Calculated properties

compound & symmetry & case & method & specific surface energy [J/m²] \\
\hline
BaCd$_{2}$O$_{3}$ (0 1 1) & Immm, orthorhombic & - & r2SCAN & 0.8 \\
SrPtZn & Pnma & (210) surface & r2SCAN & 0.8 \\